* clean monoclinic ZrO2(001), ordered monolayer of the sulfonic acid C4H10O3S (R-SO3H → RSO3* + H*, R = butyl, H* on a surface anion), 2.48 molecules per square nanometre, with 2 in the computational cell: r2SCAN+rVV10 on rev-vdW-DF2 geometries (remark: not checked against measurements; the surface may rebuild to a lower form; includes a rearrangement of the surface) ΔE_rxn per molecule (vs uncoated surface + gas, negative if favourable) -3.37 eV
* bare Rh(111), ordered monolayer of the phosphonic acid C6H7O3P (R-PO(OH)2 → RPO3H* + ½ H2, R = phenyl), 3.22 molecules per nm², 1 per cell: rev-vdW-DF2 (remark: not checked against measurements) ΔE_rxn per molecule (vs uncoated surface + gas, negative if favourable) -1.76 eV, ΔE_rxn per unit area (vs uncoated surface + gas, negative if exothermic) -5.7 eV/nm², bare-substrate work function 5.46 eV
* unfunctionalized RuAl(110), ordered monolayer of the amine C8H19N (R-NH2 → RNH2*, R = octyl), 3.19 molecules per square nanometre, with 2 in the computational cell: r2SCAN+rVV10 on rev-vdW-DF2 geometries (remark: not checked against measurements; r2SCAN+rVV10's magnetism here may be an artefact) ΔE_rxn per molecule (vs uncoated surface + gas, negative if favourable) -1.81 eV, bare-substrate work function 4.82 eV
* bare (111)-oriented iridium surface, ordered monolayer of the thiol C11H24OS (R-SH → RS* + ½ H2, R = 11-hydroxyundecyl), 4.49 molecules per square nanometre, with 2 in the computational cell: rev-vdW-DF2 (remark: not checked against measurements; a thicker slab probably binds a little more strongly) ΔE_rxn per molecule (vs uncoated surface + gas, negative if favourable) -2.70 eV, ΔE_rxn per unit area (vs uncoated surface + gas, negative if exothermic) -12.1 eV/nm²